DFT results

Crystal; Symmetry; Theory; Magnetic moment [Bohr magnetons per atom]
C5 Sn2 Ti6; No. 164; r2SCAN meta-GGA; 0.00